Relaxed structures from a DFT study of Zn on Al's site at the Al core of the 30° Shockley partial in AlP (F-43m)

They can include metastable forms and reference structures, such as a clean host or a free molecule. Learned potentials proposed many of the starting structures, and made any amorphous part.

The defect in the perfect supercell (Al287P288Zn, charge -1), relaxed in r2SCAN:
576
Lattice="20.1282 -18.9771 0 20.1282 18.9771 0 0 0 15.4947" pbc="T T T"
P 20.127 -16.606 0
Al 22.362 -15.814 0
P 15.654 -13.441 0
P 22.363 -13.442 0
Al 17.891 -12.651 0
Al 24.601 -12.65 -0.001
P 11.182 -10.278 0
P 17.891 -10.278 0
P 24.6 -10.28 0
Al 13.418 -9.488 0
Al 20.129 -9.488 0
P 13.418 -7.115 0
P 20.128 -7.116 0
P 26.832 -7.116 0.005
Al 8.945 -6.324 0
Al 15.655 -6.324 0
Al 22.367 -6.327 0
P 8.945 -3.952 0
P 15.656 -3.952 0
P 22.367 -3.954 0
P 29.082 -3.96 -0.001
Al 4.469 -3.163 0
Al 11.181 -3.16 0
Al 17.893 -3.162 0
Al 24.608 -3.167 -0.001
P 4.471 -0.79 0
P 11.182 -0.789 0
P 17.893 -0.791 0
P 24.604 -0.793 0
P 31.308 -0.787 0.005
P 38.019 -0.793 -0.001
Al 6.707 0.002 0
Al 13.419 0.003 0
Al 20.131 0 0
Al 26.844 -0.005 -0.001
P 6.709 2.373 0
P 13.419 2.373 0
P 20.13 2.372 0
P 26.84 2.37 0
P 33.547 2.372 0
Al 8.946 3.167 0
Al 15.656 3.166 0
Al 22.367 3.162 0
Al 29.076 3.162 0
Al 35.782 3.162 -0.001
P 8.947 5.536 0
P 15.655 5.535 -0.001
P 22.365 5.535 0
P 29.074 5.536 0
Al 11.184 6.339 -0.001
Al 17.89 6.329 0
Al 24.601 6.325 0
Al 31.311 6.325 0
P 17.89 8.699 -0.001
P 24.601 8.698 0
Al 13.423 9.519 0.005
Al 20.123 9.489 0
Al 26.837 9.489 0
P 20.128 11.861 -0.001
P 26.837 11.862 0
Al 15.627 12.636 0.005
Al 22.36 12.65 0
P 22.363 15.023 0
Al 17.879 15.807 -0.002
Al 20.123 18.975 0
Al 19.007 -15.816 1.936
P 19.008 -13.443 1.937
P 25.72 -13.441 1.936
Al 14.536 -12.652 1.937
Al 21.245 -12.651 1.937
P 14.536 -10.278 1.937
P 21.245 -10.279 1.937
P 27.958 -10.277 1.935
Al 10.063 -9.488 1.937
Al 16.773 -9.488 1.937
Al 23.484 -9.488 1.936
P 10.064 -7.115 1.937
P 16.773 -7.115 1.937
P 23.48 -7.117 1.939
P 30.196 -7.113 1.93
Al 12.3 -6.324 1.937
Al 19.011 -6.326 1.937
Al 25.72 -6.328 1.936
Al 32.449 -6.341 1.913
P 5.59 -3.953 1.937
P 12.3 -3.952 1.937
P 19.011 -3.954 1.936
P 25.722 -3.954 1.937
P 32.426 -3.959 1.93
Al 7.826 -3.161 1.937
Al 14.537 -3.161 1.937
Al 21.25 -3.164 1.936
Al 27.966 -3.17 1.928
Al 34.659 -3.173 1.928
P 1.117 -0.791 1.937
P 7.827 -0.79 1.937
P 14.538 -0.79 1.937
P 21.249 -0.791 1.936
P 27.958 -0.794 1.937
P 34.663 -0.795 1.935
Al 3.352 0.001 1.937
Al 10.063 0.003 1.937
Al 16.775 0.001 1.936
Al 23.487 -0.002 1.936
Al 30.195 0 1.936
Al 36.897 -0.005 1.935
P 3.354 2.373 1.937
P 10.064 2.373 1.937
P 16.775 2.372 1.936
P 23.485 2.371 1.936
P 30.191 2.375 1.939
P 36.9 2.37 1.936
Al 5.59 3.165 1.936
Al 12.301 3.168 1.937
Al 19.011 3.164 1.936
Al 25.722 3.161 1.936
Al 32.429 3.161 1.936
P 12.301 5.536 1.936
P 19.011 5.535 1.936
P 25.72 5.534 1.937
P 32.428 5.536 1.937
Al 7.829 6.331 1.935
Al 14.539 6.327 1.939
Al 21.246 6.326 1.936
Al 27.956 6.326 1.937
P 14.539 8.69 1.938
P 21.247 8.698 1.936
P 27.956 8.699 1.937
Al 10.071 9.496 1.928
Al 16.77 9.491 1.938
Al 23.481 9.489 1.937
P 16.78 11.861 1.938
P 23.483 11.861 1.936
Al 19.008 12.649 1.939
Al 25.718 12.652 1.937
P 19.008 15.023 1.935
Al 21.241 15.813 1.937
P 20.127 -16.606 3.874
Al 22.362 -15.814 3.874
P 15.654 -13.443 3.874
P 22.364 -13.442 3.874
Al 17.89 -12.652 3.874
Al 24.602 -12.65 3.873
P 11.182 -10.278 3.874
P 17.891 -10.279 3.874
P 24.602 -10.278 3.873
Al 13.418 -9.488 3.874
Al 20.128 -9.489 3.874
Al 26.842 -9.487 3.871
P 13.418 -7.115 3.874
P 20.127 -7.116 3.874
P 26.84 -7.116 3.873
Al 8.945 -6.324 3.873
Al 15.655 -6.324 3.873
Al 22.365 -6.326 3.875
Al 29.083 -6.33 3.865
P 8.945 -3.952 3.874
P 15.655 -3.953 3.874
P 22.366 -3.954 3.874
P 29.076 -3.956 3.872
P 35.781 -3.957 3.871
Al 4.47 -3.162 3.874
Al 11.181 -3.161 3.874
Al 17.893 -3.163 3.873
Al 24.606 -3.165 3.873
Al 31.317 -3.171 3.865
P 4.472 -0.79 3.874
P 11.182 -0.789 3.874
P 17.893 -0.791 3.873
P 24.603 -0.792 3.874
P 31.31 -0.794 3.873
P 38.018 -0.793 3.873
Al 6.708 0.002 3.874
Al 13.419 0.003 3.874
Al 20.131 -0.001 3.873
Al 26.842 -0.004 3.873
Al 33.547 -0.006 3.871
P 6.709 2.374 3.874
P 13.419 2.373 3.874
P 20.13 2.371 3.873
P 26.839 2.371 3.874
P 33.546 2.37 3.873
Al 8.946 3.167 3.873
Al 15.657 3.163 3.874
Al 22.367 3.162 3.873
Al 29.075 3.163 3.875
Al 35.782 3.16 3.873
P 8.947 5.537 3.873
P 15.658 5.531 3.875
P 22.366 5.534 3.873
P 29.073 5.537 3.874
Al 11.185 6.331 3.872
Al 17.892 6.326 3.874
Al 24.602 6.325 3.873
Al 31.31 6.326 3.874
P 11.184 8.7 3.871
P 17.894 8.696 3.874
P 24.602 8.698 3.873
Al 13.423 9.491 3.871
Al 20.127 9.488 3.874
Al 26.837 9.49 3.873
P 13.418 11.861 3.876
P 20.132 11.86 3.875
P 26.838 11.862 3.873
Al 15.653 12.645 3.871
Al 22.365 12.651 3.875
P 22.364 15.024 3.874
Al 17.886 15.809 3.872
Al 20.124 18.975 3.873
Al 19.007 -15.816 5.81
P 19.009 -13.442 5.81
P 25.72 -13.441 5.81
Al 14.536 -12.652 5.81
Al 21.246 -12.651 5.81
P 14.536 -10.279 5.81
P 21.247 -10.279 5.81
P 27.958 -10.278 5.81
Al 10.063 -9.487 5.811
Al 16.773 -9.488 5.81
Al 23.485 -9.488 5.81
P 10.064 -7.115 5.811
P 16.772 -7.116 5.811
P 23.484 -7.116 5.81
P 30.192 -7.115 5.81
Al 12.3 -6.324 5.811
Al 19.009 -6.326 5.811
Al 25.725 -6.328 5.81
Al 32.434 -6.33 5.81
P 5.591 -3.952 5.811
P 12.3 -3.952 5.811
P 19.011 -3.954 5.811
P 25.722 -3.954 5.81
P 32.427 -3.955 5.81
Al 7.826 -3.161 5.811
Al 14.537 -3.161 5.811
Al 21.249 -3.163 5.81
Al 27.963 -3.168 5.81
Al 34.664 -3.17 5.81
P 1.116 -0.791 5.811
P 7.827 -0.789 5.811
P 14.538 -0.79 5.811
P 21.248 -0.791 5.811
P 27.957 -0.793 5.81
P 34.664 -0.794 5.81
Al 3.352 0 5.811
Al 10.064 0.003 5.811
Al 16.776 -0.001 5.811
Al 23.486 -0.002 5.81
Al 30.196 -0.005 5.81
Al 36.898 -0.004 5.81
P 3.353 2.373 5.811
P 10.064 2.374 5.81
P 16.776 2.369 5.811
P 23.484 2.371 5.811
P 30.192 2.371 5.811
P 36.9 2.371 5.81
Al 5.59 3.165 5.811
Al 12.302 3.167 5.811
Al 19.012 3.162 5.81
Al 25.721 3.161 5.811
Al 32.429 3.16 5.81
P 12.301 5.536 5.81
P 19.012 5.533 5.81
P 25.72 5.535 5.811
P 32.428 5.534 5.81
Al 7.83 6.329 5.81
Al 14.539 6.327 5.811
Al 21.247 6.325 5.81
Al 27.955 6.327 5.811
P 14.538 8.696 5.81
P 21.249 8.697 5.811
P 27.955 8.7 5.811
Al 10.07 9.491 5.81
Al 16.773 9.488 5.81
Al 23.483 9.488 5.811
P 16.775 11.859 5.81
P 23.486 11.861 5.811
Al 19.008 12.649 5.811
Al 25.72 12.652 5.811
P 19.008 15.022 5.81
Al 21.242 15.812 5.811
P 20.126 -16.606 7.747
Al 22.362 -15.814 7.747
P 15.654 -13.443 7.747
P 22.364 -13.442 7.747
Al 17.89 -12.652 7.747
Al 24.602 -12.65 7.748
P 11.182 -10.278 7.747
P 17.891 -10.279 7.747
P 24.602 -10.278 7.747
Al 13.418 -9.488 7.747
Al 20.128 -9.489 7.747
Al 26.842 -9.487 7.749
P 13.418 -7.115 7.747
P 20.127 -7.116 7.747
P 26.84 -7.116 7.747
Al 8.945 -6.324 7.748
Al 15.655 -6.324 7.747
Al 22.365 -6.326 7.746
P 8.945 -3.952 7.747
P 15.655 -3.952 7.747
P 22.366 -3.954 7.747
P 29.076 -3.955 7.748
P 35.781 -3.957 7.749
Al 4.47 -3.162 7.747
Al 11.182 -3.16 7.747
Al 17.893 -3.163 7.748
Al 24.606 -3.165 7.748
P 4.472 -0.79 7.747
P 11.182 -0.789 7.747
P 17.893 -0.791 7.748
P 24.603 -0.792 7.747
P 31.31 -0.794 7.747
P 38.018 -0.793 7.748
Al 6.708 0.002 7.747
Al 13.419 0.003 7.747
Al 20.131 0 7.748
Al 26.842 -0.004 7.748
Al 33.547 -0.006 7.749
P 6.709 2.373 7.747
P 13.419 2.373 7.748
P 20.13 2.371 7.748
P 26.839 2.371 7.747
P 33.546 2.37 7.747
Al 8.946 3.167 7.748
Al 15.657 3.162 7.747
Al 22.367 3.162 7.748
Al 29.075 3.163 7.747
Al 35.782 3.16 7.748
P 8.947 5.537 7.748
P 15.658 5.531 7.746
P 22.366 5.534 7.748
P 29.073 5.537 7.747
Al 11.185 6.332 7.749
Al 17.892 6.326 7.747
Al 24.602 6.325 7.748
Al 31.31 6.326 7.747
P 11.184 8.7 7.749
P 17.894 8.696 7.747
P 24.602 8.698 7.748
Al 13.423 9.491 7.75
Al 20.128 9.488 7.747
Al 26.837 9.49 7.748
P 13.418 11.861 7.744
P 20.133 11.86 7.746
P 26.838 11.862 7.748
Al 15.653 12.645 7.75
Al 22.365 12.651 7.747
P 22.364 15.024 7.748
Al 17.886 15.809 7.749
Al 20.124 18.975 7.748
Al 29.083 -6.33 7.755
Al 31.317 -3.171 7.755
Al 19.007 -15.816 9.685
P 19.008 -13.443 9.684
P 25.72 -13.441 9.684
Al 14.536 -12.652 9.684
Al 21.245 -12.651 9.684
P 14.536 -10.278 9.684
P 21.245 -10.279 9.684
P 27.959 -10.277 9.686
Al 10.063 -9.488 9.684
Al 16.773 -9.488 9.684
Al 23.484 -9.488 9.684
P 10.064 -7.115 9.684
P 16.773 -7.115 9.684
P 23.48 -7.117 9.682
P 30.196 -7.113 9.69
Al 12.3 -6.324 9.684
Al 19.011 -6.326 9.684
Al 25.72 -6.328 9.685
Al 32.449 -6.341 9.706
P 5.59 -3.953 9.684
P 12.3 -3.952 9.684
P 19.011 -3.953 9.684
P 25.722 -3.954 9.684
P 32.426 -3.96 9.69
Al 7.826 -3.161 9.684
Al 14.537 -3.161 9.684
Al 21.25 -3.164 9.684
Al 27.966 -3.17 9.692
Al 34.659 -3.173 9.692
P 1.117 -0.791 9.684
P 7.827 -0.79 9.684
P 14.538 -0.79 9.684
P 21.249 -0.791 9.684
P 27.958 -0.794 9.684
P 34.663 -0.795 9.686
Al 3.352 0.001 9.684
Al 10.063 0.003 9.684
Al 16.775 0.001 9.685
Al 23.487 -0.002 9.685
Al 30.195 0 9.685
Al 36.897 -0.005 9.686
P 3.354 2.373 9.684
P 10.064 2.373 9.684
P 16.775 2.372 9.685
P 23.485 2.371 9.684
P 30.191 2.375 9.682
P 36.9 2.37 9.684
Al 5.59 3.165 9.684
Al 12.301 3.168 9.685
Al 19.011 3.164 9.685
Al 25.722 3.161 9.685
Al 32.429 3.161 9.684
P 12.301 5.536 9.685
P 19.011 5.535 9.685
P 25.72 5.534 9.684
P 32.428 5.536 9.684
Al 7.83 6.331 9.686
Al 14.539 6.327 9.682
Al 21.246 6.326 9.685
Al 27.956 6.326 9.684
P 14.539 8.69 9.683
P 21.247 8.698 9.685
P 27.956 8.699 9.684
Al 10.071 9.497 9.692
Al 16.77 9.491 9.683
Al 23.481 9.488 9.685
P 16.781 11.861 9.683
P 23.483 11.861 9.685
Al 19.008 12.649 9.682
Al 25.718 12.652 9.685
P 19.008 15.023 9.685
Al 21.241 15.813 9.685
P 20.127 -16.606 11.621
Al 22.362 -15.815 11.621
P 15.654 -13.441 11.621
P 22.363 -13.442 11.621
Al 17.89 -12.651 11.621
Al 24.601 -12.65 11.621
P 11.182 -10.278 11.621
P 17.891 -10.278 11.621
P 24.601 -10.28 11.62
Al 13.418 -9.488 11.621
Al 20.129 -9.488 11.621
Al 26.84 -9.486 11.625
P 13.418 -7.115 11.621
P 20.128 -7.116 11.621
P 26.833 -7.116 11.616
Al 8.945 -6.324 11.621
Al 15.655 -6.324 11.621
Al 22.366 -6.327 11.621
Al 29.084 -6.341 11.648
P 8.945 -3.952 11.621
P 15.656 -3.952 11.621
P 22.367 -3.954 11.621
P 29.082 -3.96 11.621
P 35.778 -3.96 11.626
Al 4.469 -3.163 11.621
Al 11.181 -3.16 11.621
Al 17.893 -3.163 11.621
Al 24.608 -3.167 11.622
Al 31.328 -3.169 11.648
P 4.471 -0.79 11.621
P 11.182 -0.789 11.621
P 17.893 -0.791 11.621
P 24.604 -0.792 11.621
P 31.308 -0.787 11.616
P 38.019 -0.794 11.622
Al 6.707 0.002 11.621
Al 13.419 0.003 11.621
Al 20.131 0 11.621
Al 26.844 -0.004 11.622
Al 33.545 -0.004 11.625
P 6.709 2.373 11.621
P 13.419 2.373 11.621
P 20.13 2.372 11.621
P 26.839 2.371 11.621
P 33.547 2.372 11.62
Al 8.946 3.167 11.621
Al 15.656 3.167 11.622
Al 22.367 3.162 11.621
Al 29.076 3.162 11.621
Al 35.782 3.161 11.621
P 8.947 5.536 11.621
P 15.655 5.535 11.622
P 22.366 5.534 11.622
P 29.074 5.536 11.621
Al 11.184 6.34 11.622
Al 17.89 6.33 11.621
Al 24.601 6.325 11.621
Al 31.31 6.326 11.621
P 11.186 8.703 11.626
P 17.89 8.699 11.622
P 24.601 8.698 11.622
Al 13.423 9.52 11.615
Al 20.123 9.489 11.621
Al 26.837 9.489 11.621
P 13.418 11.86 11.622
P 20.127 11.861 11.622
P 26.837 11.862 11.621
Al 15.626 12.636 11.615
Al 22.36 12.651 11.622
P 22.363 15.023 11.621
Al 17.878 15.807 11.622
Al 20.123 18.974 11.621
Al 19.009 -15.813 13.558
P 19.01 -13.44 13.558
P 25.716 -13.445 13.558
Al 14.536 -12.652 13.558
Al 21.246 -12.65 13.558
P 14.536 -10.278 13.558
P 21.246 -10.278 13.558
P 27.954 -10.287 13.558
Al 10.064 -9.488 13.558
Al 16.773 -9.488 13.558
Al 23.485 -9.488 13.558
Al 30.186 -9.457 13.558
P 10.064 -7.115 13.558
P 16.773 -7.115 13.558
P 23.482 -7.116 13.558
P 30.193 -7.117 13.558
Al 12.3 -6.324 13.558
Al 19.011 -6.326 13.558
Al 25.725 -6.33 13.558
Zn 32.429 -6.327 13.558
P 5.59 -3.953 13.558
P 12.3 -3.952 13.558
P 19.011 -3.954 13.558
P 25.724 -3.956 13.558
P 32.428 -3.955 13.558
Al 7.825 -3.161 13.558
Al 14.537 -3.161 13.558
Al 21.25 -3.164 13.558
Al 27.969 -3.172 13.557
Al 34.633 -3.169 13.558
P 1.116 -0.792 13.558
P 7.827 -0.789 13.558
P 14.537 -0.789 13.558
P 21.249 -0.791 13.558
P 27.96 -0.794 13.558
P 34.671 -0.787 13.558
Al 3.35 -0.001 13.558
Al 10.063 0.004 13.558
Al 16.775 0.001 13.558
Al 23.488 -0.002 13.558
Al 30.199 -0.004 13.558
Al 36.899 0 13.558
P 3.352 2.371 13.558
P 10.064 2.374 13.558
P 16.774 2.372 13.558
P 23.485 2.371 13.558
P 30.192 2.373 13.558
P 36.903 2.375 13.558
Al 5.588 3.163 13.558
Al 12.301 3.17 13.558
Al 19.011 3.165 13.558
Al 25.722 3.161 13.558
Al 32.429 3.161 13.558
P 12.301 5.537 13.558
P 19.01 5.535 13.558
P 25.72 5.534 13.558
P 32.428 5.536 13.558
Al 7.825 6.327 13.558
Al 14.536 6.338 13.558
Al 21.245 6.327 13.558
Al 27.956 6.326 13.558
P 14.532 8.702 13.558
P 21.246 8.698 13.558
P 27.956 8.699 13.558
Al 16.763 9.495 13.558
Al 23.48 9.489 13.558
P 16.767 11.863 13.558
P 23.483 11.861 13.558
Al 18.997 12.648 13.558
Al 25.717 12.652 13.558
P 19.007 15.022 13.558
Al 21.239 15.811 13.558
Al 26.84 -9.486 15.491
Al 29.084 -6.341 15.468
P 35.779 -3.96 15.489
Al 31.328 -3.168 15.467
Al 33.545 -0.004 15.491
P 11.186 8.703 15.489
P 13.419 11.859 15.493
